LuSc₇Te [P6̄, hexagonal] by SevenNet-0 (machine-learned potential) => bulk modulus 63 GPa
ScInAl2N4 [P2/m] by SevenNet-0 (machine-learned potential) => bulk modulus 207 GPa
ZrTi₂N₃ [Immm, orthorhombic] by PET-OMAD-S (machine-learned potential) => bulk modulus 258 GPa
W2MoSi6 [C2/m] by PET-MAD-S 1.6 (machine-learned potential) => bulk modulus 200 GPa